Calculated properties

compound & space group & system & theory & remark & result & measured \\
\hline
Sc2NiSi4 & Ibam & - & BLYP & doubtful: it includes the strain energy of another functional's geometry & formation energy -0.33 eV/atom & - \\
WO₃ (tungsten(VI) oxide) & P-42₁m & -2.4% [001] uniaxial strain & M06-SX & doubtful: the cell's symmetry or starting geometry may have kept it from a lower structure & calculated band gap 3.21 eV & unstrained WO3 (P21/c): band gap 2.75 eV \\
TaMoW₂ & Fm-3m & - & r2SCAN & - & density 16.41 g/cm³; mean distance to the nearest neighbour 2.767 Å; lattice constant a 6.390 Å; mean distance from the Mo site to its 8 nearest neighbours 2.767 Å & - \\
AuRhO₂ & P6₃/mmc & - & N12 & - & elastic Debye temperature 320.1 K & - \\